With a fit to the RPA's screening (on r²SCAN's bands), we obtain for chalcopyrite AgAlS2 [I-42d] an inverse range of the screening of 1.27 Å⁻¹.